At the PBEsol level, RuCoAl2 (No. 225) shows an intrinsic resistivity at 300 K of 5.6 μΩ-cm. According to PBEsol, ZnCo3Al2 (No. 123) (at the lattice parameters of MgCo3Al2) has an intrinsic resistivity at 300 K of 6.1 μΩ-cm. At the r2SCAN level, La3ScO (No. 221) shows an intrinsic resistivity at 300 K of 30.3 μΩ-cm. According to r2SCAN, Ru7Rh2 (No. 162) has an intrinsic resistivity at 300 K of 14.5 μΩ-cm. According to PBEsol, La2Rh3Ge (No. 166) (at the lattice parameters of Y2Rh3Ge) has an intrinsic resistivity at 300 K of 24.6 μΩ-cm. At the r2SCAN level, TiTaWAg (No. 99) shows an intrinsic resistivity at 300 K of 35.9 μΩ-cm. At the r2SCAN level, IrCuAl2 (No. 225) shows an intrinsic resistivity at 300 K of 11.7 μΩ-cm. At the r2SCAN level, Zr6GaZn (No. 187) (remark: doubtful) shows an intrinsic resistivity at 300 K of 126.1 μΩ-cm. At the PBEsol level, TiAgIn (No. 194) shows an intrinsic resistivity at 300 K of 35.0 μΩ-cm. According to PBEsol, Rh2PtIn (No. 123) has an intrinsic resistivity at 300 K of 11.0 μΩ-cm. According to PBEsol, Hf3TaN4 (Pmm2) (+1.5% uniaxial strain along [100]) has an intrinsic resistivity at 300 K of 18.5 μΩ-cm. At the PBEsol level, NbNiSi (No. 189) shows an intrinsic resistivity at 300 K of 115.8 μΩ-cm.